Calculated properties

MgCoZn₂ in I4/mmm | DFT (r2SCAN) | magnetic moment per atom 0.3 μB per atom
CuNiGe2O6 in C2/c | r2SCAN+U | magnetic moment per atom 0.0 μB per atom